Simulation summary

Task: estimate the HSE06@PBE result for a zinc-blende ZnO(110) slab (slab thickness = 9.8 Å).
Answer: calculated electronic band gap 2.70 eV
In experiments on bulk ZnO (zinc blende, F-43m), the band gap is 3.27 eV.

Task: estimate the DFT (PBEsol) result for a slab cut parallel to the (111) plane of Na$_{2}$S (approximately 11 Å thick, with Li on the outermost Na sites).
Answer: mean nearest-neighbour distance 2.771 Å, out-of-plane distance between the outermost atoms 8.603 Å and nearest-neighbour distance from a substitution site to the rest of the slab 2.713 Å